Computed values

[r2SCAN+rVV10] restructured clean β-Ga₂O₃(010) after a surface uptake of 5.1 HCl nm⁻², 1.37 nm² cell (remark: a rebuilt layer, which a real surface needn't reach; from a provisional projection): Cl-Ga ICOHP (avg.), added Cl attached to 1 Ga = -6.58 eV, mean chlorine–gallium bond order (ICOBI) for added chlorine bound to 1 Ga = 0.82